Computed values

Within DFT (r2SCAN), NaGeB3 (space group Pa-3) is found to have a calculated band gap Eg of 2.59 eV. Within hybrid DFT (HSE06), Na3TaNb2O6 (space group P-6m2) is found to have a calculated band gap Eg of 2.04 eV. Within hybrid DFT (HSE06), RbBaSb (space group F-43m) is found to have a calculated band gap Eg of 2.18 eV. Ni2Cr2Ge2O9 (space group P-3c1) was studied in r2SCAN+U, where its calculated band gap Eg equals 3.20 eV.